Calculations on Ti2N2Se in P63/mmc, hexagonal (at the lattice parameters of Hf2N2Se) with r2SCAN yield a computed bandgap of 0.00 eV.